crystal & space group & system & theory & remark & result \\
\hline
Pd3In & Pmmn & - & BLYP & - & DOS within ~0.2 eV of E$_F$ 0.371 states/eV per atom \\
Sc$_2$GeSe & R-3m, No. 166 & on the lattice of Sc2GeS & HSE06 & - & DOS within ~0.2 eV of E$_F$ 0.142 states/eV per atom \\
L11 CuNi & R-3m, No. 166 & - & LDA & - & DOS within ~0.2 eV of E$_F$ 0.834 states/eV per atom; Fermi-surface average of v$_F$ 3.561 10⁵ m/s; highest spin magnetic moment among all atomic sites 0.001 Bohr magnetons \\
V$_5$Ge & Cmmm, No. 65 & on the lattice of Nb5Ge & LDA (VWN) & - & DOS within ~0.2 eV of E$_F$ 1.355 states/eV per atom \\
MgZrNi4 & F-43m & - & HSE06 & - & DOS within ~0.2 eV of E$_F$ 0.420 states/eV per atom \\
TaS & P-6m2, No. 187 & - & rSCAN & - & DOS within ~0.2 eV of E$_F$ 0.583 states/eV per atom; Fermi-surface average of v$_F$ 6.602 10⁵ m/s \\
TaPt & P4/mmm, No. 123 & - & WC & - & DOS within ~0.2 eV of E$_F$ 0.566 states/eV per atom; Fermi-surface average of v$_F$ 6.215 10⁵ m/s \\
ε-Ag3Sn & Pmmn & - & PBEsol & - & DOS within ~0.2 eV of E$_F$ 0.258 states/eV per atom \\
CaMg$_2$Cd$_2$ & I4/mmm, No. 139 & on the lattice of CaMg2Zn2 & HSE12s & - & DOS within ~0.2 eV of E$_F$ 0.464 states/eV per atom \\
B2 TiRu & - & +4.5% shear strain between [001] and [110] & vdW-DF2 & - & DOS within ~0.2 eV of E$_F$ 0.301 states/eV per atom; Fermi-surface average of v$_F$ 6.405 10⁵ m/s; strain energy 6.905 meV/atom; shearing stress (τ) 3.203 GPa \\
LaRhGe & I4$_1$md, No. 109 & - & r2SCAN & - & DOS within ~0.2 eV of E$_F$ 0.535 states/eV per atom; unscreened plasma energy averaged over polarisation directions 2.280 eV; basal-plane Drude plasma energy ħω_p 2.232 eV; Drude plasma frequency for light polarized along c 2.373 eV; directionally averaged resistivity–mean free path product 29.28 10⁻¹⁶ Ω m²; resistivity–mean free path product in the basal plane 26.45 10⁻¹⁶ Ω m² \\
LaScS$_2$ & R3m, No. 160 & on the lattice of LaYS2 & HSE06 & - & DOS within ~0.2 eV of E$_F$ 0.211 states/eV per atom \\
Mg3ZrIr4 & P4/mmm & - & HSE06 & - & DOS within ~0.2 eV of E$_F$ 0.255 states/eV per atom \\
CaNi2Si & R-3m & - & r2SCAN & - & DOS within ~0.2 eV of E$_F$ 0.550 states/eV per atom; Fermi-surface average of v$_F$ 5.495 10⁵ m/s; unscreened plasma energy averaged over polarisation directions 5.844 eV; basal-plane Drude plasma energy ħω_p 6.969 eV; Drude plasma frequency for light polarized along c 2.306 eV; directionally averaged resistivity–mean free path product 9.652 10⁻¹⁶ Ω m² \\
MoCu$_4$ & R-3m, No. 166 & - & BEEF-vdW & - & DOS within ~0.2 eV of E$_F$ 0.529 states/eV per atom \\
Nb$_3$Ni$_2$ & I4/mmm, No. 139 & - & r2SCAN & - & DOS within ~0.2 eV of E$_F$ 0.902 states/eV per atom \\
VCoSi & P6$_3$mc, No. 186 & - & LDA+SOC & - & DOS within ~0.2 eV of E$_F$ 0.325 states/eV per atom \\
La4Pt & P2/m & - & GAM & - & DOS within ~0.2 eV of E$_F$ 2.331 states/eV per atom \\
AlB$_2$ & P6/mmm, No. 191 & -1% uniaxial strain along [0001] & OFR2 & - & DOS within ~0.2 eV of E$_F$ 0.121 states/eV per atom; strain energy 1.304 meV/atom; uniaxial stress (+ tensile, − compressive) -4.628 GPa \\
MgPb$_3$SnSe$_5$ & R3m, No. 160 & on the lattice of MgPb3SnS5 & r²SCAN+SOC & - & DOS within ~0.2 eV of E$_F$ 0.031 states/eV per atom \\
MAX-phase Nb$_2$GeC & - & on the lattice of Nb2AuC & HSE06 & - & DOS within ~0.2 eV of E$_F$ 0.402 states/eV per atom \\
MoNbSi$_{6}$Ta & P2 & - & r²SCAN+SOC & - & DOS within ~0.2 eV of E$_F$ 0.281 states/eV per atom \\
MoNi$_6$Zn & P4/mmm, No. 123 & on the lattice of MoPd6Zn & AM05 & doubtful: the average over energy may be far from the value at the Fermi level itself, and can even change the other way & DOS within ~0.2 eV of E$_F$ 0.683 states/eV per atom \\
NbPt3 & P63/mmc & on the lattice of NbIr3 & HSE06 & - & DOS within ~0.2 eV of E$_F$ 0.412 states/eV per atom \\
eta-AuSn4 & Ccce & +1.6% biaxial strain in the (010) plane & r2SCAN & - & DOS within ~0.2 eV of E$_F$ 0.423 states/eV per atom; strain energy 2.904 meV/atom; direction-averaged in-plane stress σ$_{ip}$ (positive for tension) 0.955 GPa \\
InSbTe3 & R3m & +1.5% shear strain between [1-100] and [0001] & rVV10 & - & DOS within ~0.2 eV of E$_F$ 0.165 states/eV per atom; strain energy 0.048 meV/atom; shearing stress (τ) 0.035 GPa \\
Ti$_2$Se & P6$_3$/mmc, No. 194 & on the lattice of Ti2Te & LDA & - & DOS within ~0.2 eV of E$_F$ 0.782 states/eV per atom \\
trigonal BaSi$_2$ & P-3m1, No. 164 & -2.25% biaxial strain in the (11-20) plane & PBEsol & - & DOS within ~0.2 eV of E$_F$ 0.405 states/eV per atom; Fermi-surface average of v$_F$ 5.700 10⁵ m/s; unscreened plasma energy averaged over polarisation directions 4.275 eV; strain energy 8.946 meV/atom; direction-averaged in-plane stress σ$_{ip}$ (positive for tension) -2.587 GPa \\
HfSe & P6$_3$/mmc, No. 194 & on the lattice of TiSe & PBEsol & - & DOS within ~0.2 eV of E$_F$ 0.339 states/eV per atom; Fermi-surface average of v$_F$ 4.574 10⁵ m/s \\
TiPtRu$_2$ & P4/mmm, No. 123 & on the lattice of TiPtNi2 & r2SCAN & - & DOS within ~0.2 eV of E$_F$ 0.866 states/eV per atom; Fermi-surface average of v$_F$ 4.769 10⁵ m/s; unscreened plasma energy averaged over polarisation directions 7.136 eV; basal-plane Drude plasma energy ħω_p 7.334 eV; Drude plasma frequency for light polarized along c 6.723 eV; directionally averaged resistivity–mean free path product 5.507 10⁻¹⁶ Ω m² \\
Ba$_2$Al$_7$Sn & P-4m2, No. 115 & on the lattice of Ba2Al7Ge & r²SCAN+SOC & - & DOS within ~0.2 eV of E$_F$ 0.222 states/eV per atom \\
TiZn$_2$Ga & P4/mmm, No. 123 & - & HSE06 & - & DOS within ~0.2 eV of E$_F$ 0.295 states/eV per atom; Fermi-surface average of v$_F$ 6.580 10⁵ m/s; VRH shear modulus G 75.23 GPa; Young's modulus (Voigt–Reuss–Hill average) 184.2 GPa; c$_{11}$ 199.6 GPa; c$_{12}$ 78.11 GPa \\